Computed values

TiN [Fm-3m], B step (close-packed, with a triangular microfacet) on the Ti-ended (111) surface, unreconstructed, one layer high, from the vicinal (221) surface with terraces 8.6 Å wide, second lowest-energy edge termination in PBEsol at midway chemical potentials, whose least coordinated atom is Ti with 2 neighbours, with 0.33 fewer N atoms per period than the crystal and its terraces would have / PBEsol (remark: such dipoles came out smaller than the few measured ones) / step dipole moment per period (positive if it lowers the work function): 0.501 D
cobalt [P6₃/mmc], [0001] step on the (10-10) surface, unreconstructed, terrace ending in a close pair of planes, one layer high, from the vicinal (6-1-50) surface with terraces 13.5 Å wide, second lowest-energy edge termination in PBEsol, whose least coordinated atom is Co with 5 neighbours / LDA on rescaled PBEsol geometries (remark: such dipoles came out smaller than the few measured ones) / step dipole moment per period (positive if it lowers the work function): 0.334 D